1. gas-phase reaction CH3CHCH2 → CH2CH + CH3: optB88-vdW//PBE0-D3(BJ) (remark: not checked against measurements) reaction enthalpy ΔrH at T = 298 K 408.8 kJ mol⁻¹
2. gas-phase reaction SiCl3OCH3 → SiCl3OCH2 + H: RPBE//PBE0-D3(BJ) (remark: not checked against measurements) reaction enthalpy ΔrH at T = 298 K 385.0 kJ mol⁻¹
3. gas-phase reaction SiI(CH3)3 → SiI(CH3)2 + CH3: ωB97M(2)//PBE0-D3(BJ) (remark: not checked against measurements) reaction enthalpy ΔrH at T = 298 K 387.8 kJ mol⁻¹
4. gas-phase silylation InCp + SiH4 → In(SiH3) + CpH: r2SCAN-D4//ωB97X-D3(BJ) (remark: not checked against measurements) enthalpy change of the reaction at 298 K 159.5 kJ mol⁻¹
5. gas-phase reaction SnCl3(OtBu) → SnCl3(OH) + Me2C=CH2: CCSD(T)//PBE0-D3(BJ) (remark: not checked against measurements) reaction enthalpy ΔHr at T = 298 K 68.3 kJ mol⁻¹
6. gas-phase reaction MoO2Br2 + Si(OH)(OSiH3)3 → MoO2(OH)Br + SiBr(OSiH3)3, second reactant: a molecular model of a lone silanol; surface modeled: silica: ωB97M-V//ωB97X-D3(BJ) (remark: not checked against measurements) enthalpy change of the reaction at 298 K 41.9 kJ mol⁻¹, Gibbs free energy of reaction at 100 °C and 1 bar 40.2 kJ mol⁻¹, Gibbs free energy of reaction at 200 °C and 1 bar 39.6 kJ mol⁻¹, Gibbs free energy of reaction at 300 °C and 1 bar 38.8 kJ mol⁻¹, Gibbs free energy of reaction at 400 °C and 1 bar 38.1 kJ mol⁻¹
7. the gas-phase reaction HfCpCl3 + Si(O)(OSiH3)2 → Hf(OSiCl(OSiH3)2)CpCl2, second reactant: a molecular model of a silanone, which is an Si=O; surface modeled: silica: PBE0-D3(BJ)//ωB97X-D3(BJ) (remark: not checked against measurements) enthalpy change of the reaction at 298 K -294.9 kJ mol⁻¹
8. protonolysis reaction ZrCl4(g) + HI(g) → ZrCl3I(g) + HCl(g): ωB97M-V//ωB97X-D3(BJ) (remark: this method missed its lab check on transition metals' reaction enthalpies) enthalpy change of the reaction at 298 K 16.7 kJ mol⁻¹, Gibbs free energy of reaction at 100 °C and 1 bar 14.3 kJ mol⁻¹, Gibbs free energy of reaction at 200 °C and 1 bar 13.9 kJ mol⁻¹, Gibbs free energy of reaction at 300 °C and 1 bar 13.5 kJ mol⁻¹, Gibbs free energy of reaction at 400 °C and 1 bar 13.3 kJ mol⁻¹
9. gas-phase reaction MgCp2 + NH3 → MgCp(NH2) + CpH: PBE0-D3(BJ) (remark: not checked against measurements) reaction enthalpy ΔHr at T = 298 K 103.1 kJ mol⁻¹, reaction entropy at 298 K and 1 bar 62 J/(mol K)
10. gas-phase ligand-exchange reaction NbCl5 + Al(CH3)3 → Nb(CH3)Cl4 + Al(CH3)2Cl: ωB97M-V//ωB97X-D3(BJ) (remark: not checked against measurements) enthalpy change of the reaction at 298 K -59.6 kJ mol⁻¹, Gibbs free energy of reaction at 100 °C and 1 bar -66.3 kJ mol⁻¹, Gibbs free energy of reaction at 200 °C and 1 bar -68.2 kJ mol⁻¹, Gibbs free energy of reaction at 300 °C and 1 bar -70.1 kJ mol⁻¹, Gibbs free energy of reaction at 400 °C and 1 bar -72.0 kJ mol⁻¹
11. gas-phase reaction CH2CHNCH2 → CH2NH + C2H2: CCSD(T)//PBE0-D3(BJ) (remark: not checked against measurements) reaction enthalpy ΔrH at T = 298 K 148.7 kJ mol⁻¹
12. gas-phase reaction SiBr3CH3 → SiBr3 + CH3: ωB97M-V//PBE0-D3(BJ) (remark: not checked against measurements) reaction enthalpy ΔrH at T = 298 K 383.4 kJ mol⁻¹
13. gas-phase reaction Hf(CH3)2Cp2 + cyclo[OSiH2OSiH2OSiH2] → Hf(OSiH2OSiH2OSiH2(cyclo[CHCHCHCHCH]))(CH3)2Cp, second reactant: a molecular model of a siloxane ring of three Si; surface modeled: silica: PW6B95-D3(BJ)//ωB97X-D3(BJ) (remark: not checked against measurements) enthalpy change of the reaction at 298 K 56.2 kJ mol⁻¹
14. gas-phase reaction CoCl2 → CoCl + Cl: CCSD(T)//PBE0-D3(BJ) (remark: a large T1 diagnostic) reaction enthalpy ΔrH at T = 298 K 427.7 kJ mol⁻¹
15. gas-phase reaction MoO2Cl → MoO2 + Cl: RPBE//PBE0-D3(BJ) reaction enthalpy ΔrH at T = 298 K 425.1 kJ mol⁻¹
16. gas-phase reaction Rh(CH2CHCH2)3 → Rh(CH2CHCH2)2 + CH2CHCH2: rev-vdW-DF2//PBE0-D3(BJ) (remark: not checked against measurements) reaction enthalpy ΔrH at T = 298 K 233.7 kJ mol⁻¹
17. gas-phase reaction Hf(nPr)Cl3 → HfHCl3 + propene: PBE0-D3(BJ) (remark: not checked against measurements) reaction enthalpy ΔHr at T = 298 K 139.6 kJ mol⁻¹, reaction entropy at 298 K and 1 bar 160 J/(mol K)
18. gas-phase reaction Ag(OEt) → AgH + MeCHO: PBE0-D3(BJ) (remark: not checked against measurements) reaction enthalpy ΔHr at T = 298 K 26.6 kJ mol⁻¹, reaction entropy at 298 K and 1 bar 139 J/(mol K)
19. gas-phase ligand-exchange reaction MoI4 + BH3 → MoHI3 + BH2I: CCSD(T)//ωB97X-D3(BJ) (remark: not checked against measurements) enthalpy change of the reaction at 298 K 57.2 kJ mol⁻¹
20. gas-phase reaction SiCl3(CH2CH2CH3) + Si(NH2)3 → SiCl2(CH2CH2CH3) + SiCl(NH2)3, second reactant: a molecular model of a K centre, which is a threefold Si with an unpaired electron; surface modeled: silicon nitride: PBE0-D3(BJ)//ωB97X-D3(BJ) (remark: not checked against measurements) enthalpy change of the reaction at 298 K -30.7 kJ mol⁻¹
21. gas-phase reaction Al(EtCp)I2 → AlHI2 + cyclo[C(CHCH3)CHCHCHCH]: optB88-vdW//PBE0-D3(BJ) (remark: not checked against measurements) reaction enthalpy ΔrH at T = 298 K 158.1 kJ mol⁻¹
22. the gas-phase silylation Al(C2H5)3 + Si2H6 → Al(C2H5)2(SiH3) + SiH3CH2CH3: PW6B95-D3(BJ)//ωB97X-D3(BJ) (remark: not checked against measurements) enthalpy change of the reaction at 298 K -8.4 kJ mol⁻¹
23. gas-phase reaction cyclo[C(CH3)(SiI3)CHCHCHCH] → cyclo[CHCHCHCHCI(CH3)] + SiI2: r2SCAN+rVV10//PBE0-D3(BJ) (remark: not checked against measurements) reaction enthalpy ΔrH at T = 298 K 278.6 kJ mol⁻¹
24. gas-phase reaction YCp3 + H2O → YCp2(OH) + CpH: ωB97M-V//PBE0-D3(BJ) (remark: not checked against measurements) reaction enthalpy ΔHr at T = 298 K 24.3 kJ mol⁻¹, reaction Gibbs free energy at 298 K and 1 bar 3 kJ mol⁻¹, reaction Gibbs free energy at 500 K and 1 bar -11 kJ mol⁻¹, reaction Gibbs free energy at 700 K and 1 bar -26 kJ mol⁻¹
25. gas-phase reaction Ta(CH3)3Cl2 → Ta(CH3)2Cl2 + CH3: CCSD(T)//PBE0-D3(BJ) (remark: not checked against measurements) reaction enthalpy ΔrH at T = 298 K 247.8 kJ mol⁻¹
26. the gas-phase reaction Mo(MeCp)(CO)2(NO) + SiH(NH2)3 → MoH(CO)2(NO) + Si(NH2)3(cyclo[C(CH3)CHCHCHCH]), second reactant: a molecular model of a hydride on nitride; surface modeled: silicon nitride: PBE0-D3(BJ)//ωB97X-D3(BJ) (remark: not checked against measurements) enthalpy change of the reaction at 298 K 305.0 kJ mol⁻¹
27. gas-phase reaction Si(nPr)(OMe)3 + HF → Si(nPr)F(OMe)2 + MeOH: ωB97M-V//PBE0-D3(BJ) (remark: not checked against measurements) reaction enthalpy ΔHr at T = 298 K -42.5 kJ mol⁻¹, reaction Gibbs free energy at 298 K and 1 bar -49 kJ mol⁻¹, reaction Gibbs free energy at 500 K and 1 bar -55 kJ mol⁻¹, reaction Gibbs free energy at 700 K and 1 bar -61 kJ mol⁻¹
28. gas-phase reaction SeH(SMe) → Se + MeSH: r2SCAN-D4//PBE0-D3(BJ) (remark: not checked against measurements) reaction enthalpy ΔHr at T = 298 K 195.6 kJ mol⁻¹
29. gas-phase reaction Al(N(CH3)2)2(dmap) → AlH(N(CH3)2)(dmap) + CH3NCH2, dmap: 1-dimethylamino-2-propoxide: r2SCAN+rVV10//PBE0-D3(BJ) (remark: not checked against measurements) reaction enthalpy ΔrH at T = 298 K 167.8 kJ mol⁻¹
30. gas-phase reaction Al(CH2CHCH2)(C2H5)2 → Al(CH2CHCH2)(C2H5) + C2H5: CCSD(T)//PBE0-D3(BJ) (remark: not checked against measurements) reaction enthalpy ΔrH at T = 298 K 307.6 kJ mol⁻¹
31. oxidative addition RhCl(PF3)2(g) + N2H4(g) → Rh(NH2)2Cl(PF3)2(g): PBE0-D3(BJ)//ωB97X-D3(BJ) (remark: the same calculation in ωB97M-V missed its lab check on transition metals' reaction enthalpies; a species has a lower, rearranged form; the path may end in a higher isomer of the product; a species is a high-lying triplet, not what would really form) enthalpy change of the reaction at 298 K -4.7 kJ mol⁻¹
32. the gas-phase silylation MoO2(acac)2 + SiH4 → MoO2(SiH3)(acac) + Hacac, Hacac: acetylacetone (enol), acac: acetylacetonate: r2SCAN-D4//ωB97X-D3(BJ) (remark: not checked against measurements; a species has a lower, rearranged form) enthalpy change of the reaction at 298 K 113.7 kJ mol⁻¹